Calculated properties

ThCr2Si2-type Pd₂BaAs₂ in I4/mmm, tetragonal by r2SCAN => interband ε2 (3 eV) 5.4, interband ε2 (5 eV) 6.6
Sr₅As₃O₁₂F in P6₃/m, hexagonal by r2SCAN => shear modulus 35.7 GPa, Young's modulus 92.7 GPa, Poisson ratio 0.30, density 4.51 g/cm³, hydrostatic bulk modulus 75.4 GPa, universal anisotropy index 0.11
NaZnInS₃O₁₂ in R3c, rhombohedral by r2SCAN => nearest neighbours (S–O) 1.46 Å, nearest neighbours (Zn–O) 2.06 Å, nearest neighbours (In–O) 2.10 Å, nearest neighbours (Na–O) 2.40 Å
Co₃TaB₂ in Imma, orthorhombic by r2SCAN => resistivity times mean free path along worst axis 35.3 ×10⁻¹⁶ Ω m²
MnCo₄Se₈ in F4̄3m, cubic by r²SCAN with spin–orbit coupling => orbital moments (spins along a, Co) 0.014 μB, orbital moments (spins along a, Mn) 0.022 μB
NdKP₄O₁₂ in P2₁, monoclinic by r²SCAN shifted to the HSE06 gap => refractive index at long wavelengths 1.59, electronic permittivity 2.54, refractive index at 589 nm 1.61, birefringence at long wavelengths 0.008, birefringence at 589 nm 0.009, Abbe number 78 [measured: refractive index 1.6 (monoclinic)]
Ga₃Ni₁₂W in P4/mmm, tetragonal by r2SCAN => electrons per atom (filled shells, Ga 4p) 2.5, band centre from the Fermi level (filled shells, Ga 4p) -4.37 eV
ZnNi₁₅Cr₄ in P4/mmm, tetragonal by r2SCAN => net magnetic moment 0.4 μB per atom